DFT results

Task: estimate the DD-PBE0 on r2SCAN geometries result for one extra Rh atom in amorphous SiC:H containing 42% H (charge 0 e, most stable site in each amorphous cell, cell-averaged) (remark: not checked against measurements; the glass is a bond-switching model; charge or spin leaves the guest in some cells).
Answer: solution energy (against a free Rh atom) -3.88 eV